Calculated properties

Crystal  Symmetry  System  Method  Remark  Result
wet-etch step in which HF and H₃O⁺ in water jointly break the Ga-N bond of the GaN cluster model Ga(OH)₂(H₂O)-NHGa(OH)₂(H₂O)  -  3 further explicit waters, etchant at 1 mol/L, its parts already together, a path on which the metal first binds the new group  ωB97M-V/SMD//B3LYP-D4  this method missed its lab check; rough, as its top isn't a saddle; the metal has fewer neighbors than in many solids, so may react far more easily than its film; the metal may hold too few waters; ωB97M-V's barriers on metals are below measured ones; forms with a further bridge, which can be much lower, were left out  gas-phase electronic part of the Gibbs energy barrier at 25 °C 82.5 kJ/mol; continuum solvation part of the Gibbs energy barrier at 25 °C 6.9 kJ/mol; zero-point part of the Gibbs energy barrier at 25 °C -14.0 kJ/mol; thermal enthalpy part of the Gibbs energy barrier at 25 °C 3.2 kJ/mol; entropic (-TΔS) part of the Gibbs energy barrier at 25 °C -10.5 kJ/mol
fourth transition state in the aqueous cleavage of the Si-Si bond of SiH2(NH2)-SiH3 (a cluster model of silicon-rich nitride) by HF2⁻  -  3 further explicit waters, etchant at 1 mol/L, associative path; at this point: H transfer  B3LYP-D4/C-PCM  -  Si-Si distance (bond to the leaving group) 4.138 Å; magnitude of the imaginary frequency 1338 cm-1
Br/Si(100)-(2×1) (two Br per dimer, one on each atom)  -  one impact of a neutral 5 eV H atom, incident along the normal, aimed at a point 0.1 Å from the highest Si atom, on a line that passes 0.77 Å from Br 2.1 Å above the top and 0.10 Å from Si at the top, slab at 0 K  PBEsol on r²SCAN geometries  not checked against measurements; a longer run might end differently; one trajectory, not a mean  lasting energy change (of the relaxed slab holding the H and whatever left it, at rest, over the untouched slab and the free projectile) -0.98 eV
wurtzite GaN with 25% Cr on the cation sublattice  -  stress-free, one quasi-random Ga36Cr12N48 cell  r²SCAN+rVV10  an electronic state is unsure  mean Bader charge of Ga 1.66 e; mean Bader charge of Cr 1.56 e; mean Bader charge of N -1.63 e
α-cristobalite SiO₂ (101) with silanol number α_OH = 4.9 nm⁻² (single silanols)  -  surface O atom (bonded to H and Si, and to W of the adsorbate; donating an H bond to O; 0.1 Å below the adsorbate-free surface's top heavy atom) beside the adsorbed product of the step O-WCl4* + AlHMe2 → O-WHCl3* + AlMe2Cl (earlier: WCl5 binds at O-H and loses Cl as HCl), coverage 0.61 per nm²  PBEsol ΔSCF on r²SCAN+rVV10 geometries  its lab check passed, but had no case like this; the product may have lower forms  core-level O 1s binding energy (from the vacuum level of the adsorbate-free surface, calibrated to one measured line) 538.66 eV; core-level O 1s binding-energy shift (relative to the substrate's own line) 0.72 eV
wurtzite BeO  P63mc  Li on Be's site next to a vacancy of O, charge +1, atom: O with 3 Be at 1.58 to 1.60 Å and 1 Li at 1.77 Å, 1.8 Å from the defect  r²SCAN ΔSCF  such values missed their lab check  core-level O 1s binding-energy shift (relative to the perfect crystal) -0.36 eV; initial-state part of the O 1s shift (relative to the perfect crystal) -0.45 eV; final-state (screening) part of the O 1s shift (relative to the perfect crystal) 0.09 eV
gaseous Zr(NHMe)(OMe)3  -  name: trimethoxo(methylamido)zirconium  G0W0@ωB97X-D3(BJ)//ωB97X-D3(BJ)  not checked against measurements  binding energy of occupied level 1 (counted from the highest, with levels of like energy grouped) 8.4 eV; binding energy of occupied level 2 (counted from the highest, with levels of like energy grouped) 9.9 eV; binding energy of occupied level 3 (counted from the highest, with levels of like energy grouped) 10.2 eV; binding energy of occupied level 4 (counted from the highest, with levels of like energy grouped) 10.5 eV; binding energy of occupied level 5 (counted from the highest, with levels of like energy grouped) 10.9 eV; binding energy of occupied level 6 (counted from the highest, with levels of like energy grouped) 11.6 eV
amorphous HfO2 with 6.7 OH per nm²  -  surface Hf atom (bonded to 6 O and H, and to Si of the adsorbate; 1.6 Å below the adsorbate-free surface's top heavy atom) beside intact adsorbed SiH2, coverage 0.84 per nm²  r²SCAN on r²SCAN+rVV10 geometries  one small patch, and a learned potential made the glass; at best metastable, as a reacted form is lower; a bond of the surface opens  Bader charge of Hf (ground state) 2.46 e; Bader charge of Hf (with the core hole, counting its charge) 2.41 e
a-SiOₓ, x = 1.5, with a single Co interstitial  -  mean over cells' lowest sites  r²SCAN+rVV10 on r²SCAN geometries  not checked against measurements; the glass is a bond-switching model; inside a band  transition level above valence band (+2/+1) -0.70 eV
otherwise H-covered 2×1 surface of 3C-SiC(001)  -  reaction H(g) + CH3* → CH4(g) (abstraction by a radical) at a surface Si atom, a neighbouring Si bears H, 1.52 nm² cell  r²SCAN+rVV10  the surface has already gained unpaired spins  zero-point correction to the activation barrier (from the adsorbed state) -0.08 eV; zero-point correction to the adsorption energy before reaction 0.15 eV
hydroxylated α-Al₂O₃ (0001) facet with bridge-bonded OH at a surface concentration of 15.3/nm²  -  C atom (in a molecule with no bond to the surface; bonded to H and 2 N; C-N 1.33 to 1.35 Å) of intact adsorbed 1,2,4-triazole, coverage 0.73 per nm²  HSE06 ΔSCF on r²SCAN+rVV10 geometries  not checked against measurements  core-level C 1s binding-energy shift (relative to C bonded to H and 2 N in gaseous triazole, 1.32 and 1.36 Å from its heavy neighbours) -1.28 eV
rutile GeO₂ (P42/mnm) with W at 2.08% of the Ge positions and a dopant density of 7.5 × 10²⁰ /cm³  -  periodic array of neutral dopants, at the undoped r2SCAN lattice, site symmetry mmm, no spin-orbit coupling  TASK on r²SCAN geometries  not checked against measurements; another form is close in energy, and other methods may prefer it  computed mean energy of the lowest majority-spin impurity band in the gap (above the valence band edge) 1.93 eV; computed bottom of the lowest majority-spin impurity band in the gap (above the valence band edge) 1.93 eV; computed top of the lowest majority-spin impurity band in the gap (above the valence band edge) 1.94 eV; filling of the lowest majority-spin impurity band in the gap 100 %; share on W of the lowest majority-spin impurity band in the gap 78 %; share on W's neighbors of the lowest majority-spin impurity band in the gap 7 %
gaseous Ni(CH3N(CH3)NH)(tmeda)Cl  -  tmeda: tetramethylethylenediamine  PW6B95-D3(BJ)//ωB97X-D3(BJ)  a ground state's spin is unsure  energy of the singlet relative to the triplet -1.8 kJ/mol
monoclinic zirconium dioxide  -  (C_{O} + C_{O}) complex, charge +1, spin 1/2, on the O site with 3 Zr at a mean 2.09 Å and the O site with 3 Zr at a mean 2.09 Å, about C1 symmetry, nucleus: O with 4 Zr at 2.12 to 2.31 Å, 3.69 Å from the atom with the most spin  DD-PBE0 on HSE06 geometries  -  isotropic ¹⁷O hyperfine coupling a -5.98 MHz; axial ¹⁷O hyperfine coupling b (A∥ = a + 2b) -2.06 MHz; quadrupole coupling eQVzz/h of ¹⁷O 0.68 MHz; net spin on the atom (in its Voronoi cell) 0.018 electrons
niobium metal (Nb)  Im-3m  Beᵢ defect  RPBE on r²SCAN geometries  not checked against measurements  solution energy (against bulk Be) 2.02 eV
amorphous Ga₂O₃  -  O atom (bonded to 3 Ga; 2.91 Å from the defect) (the higher in shift of 2 such) at interstitial H (charge -1; as H on metal; nearest metals Ga at 1.5 Å, Ga at 2.5 Å, Ga at 2.8 Å, Ga at 3.2 Å and Ga at 3.4 Å)  r²SCAN  not checked against measurements; a learned potential made the glass; usually not the lowest form at this charge; without the cell's charged background, about 0.2 eV higher per unit of positive charge; with the core hole its sign may differ  initial-state O 1s binding-energy shift (relative to its element's mean in the defect-free film) -0.03 eV; initial-state O 1s binding-energy shift (relative to the same atom without the defect) -0.50 eV